Computed values

Calculations on Ge₇C (Amm2, #38) with r2SCAN meta-GGA yield a near-Fermi-level density of states (DOS, window half-width ≈ 0.2 eV) of 0.097 states/eV per atom.
Calculations on CaHfPt2Sn (I-4m2) with r2SCAN meta-GGA yield a volume per atom of 21.9 A^3/atom.
With DFT-LDA, we obtain for Mg3CuS3Se (Cm) a formation energy from the elements of -1.00 eV per atom.
Calculations on VFeBi (P6₃/mmc, #194) with DFT (PBEsol) (remark: doubtful) yield a spin polarisation near the Fermi level of 29.52 % and a highest spin magnetic moment among all atomic sites of 1.084 Bohr magnetons.
With DFT (PBEsol), we obtain for Cd₂Hg₂SSe₃ (P3m1, #156) a lowest q = 0 optical phonon frequency ν_opt (minus sign if imaginary) of 19.38 cm^-1.
Calculations on Cd₅SSe₃Te (R3m, #160) with DFT (PBEsol) (remark: without LO-TO splitting) yield a top zone-centre optical mode of 273 cm^-1.
Calculations on CsLiS (P4/nmm, #129) with HSE06 hybrid DFT yield a theoretical bandgap energy of 3.66 eV.
With DFT-LDA, we obtain for InSnP (F4̄3m, #216) (remark: doubtful; without LO-TO splitting) a top zone-centre optical mode of 104 cm^-1.
Calculations on TaPdGe₂ (P4/nmm, #129) with PET-OMat-S (machine-learned potential) yield an arithmetic mean of the Voigt and Reuss shear moduli of 30.18 GPa, a VRH-averaged elastic modulus E of 84.74 GPa, a single-crystal elastic constant C11 of 180.8 GPa, a single-crystal elastic constant C12 of 177.7 GPa, a single-crystal elastic constant C13 of 112.4 GPa and a single-crystal elastic constant C33 of 176.3 GPa.
Calculations on BaBeSbH (P3m1, #156) with r2SCAN meta-GGA yield a static dielectric constant κ of 13.6.
Calculations on K2AuAgS2 (C2/m) with HSE06 hybrid DFT yield a theoretical bandgap energy of 2.35 eV.
With BEEF-vdW, we obtain for GePb3C3Sn (Amm2) a near-Fermi-level density of states (DOS, window half-width ≈ 0.2 eV) of 0.215 states/eV per atom.